Within r²SCAN, Cs$_4$FeO$_8$W (No. 11) is found to have an iron-57 quadrupolar splitting (QS) of 0.07 mm/s.